Simulation summary

| Compound | Space group | Functional | min. optical phonon freq. at Γ (imag. as negative) [cm^-1] |
|---|---|---|---|
| Ca2GeO4 | Pbam, #55 | rigid-ion Morse (force field) | 89.10 |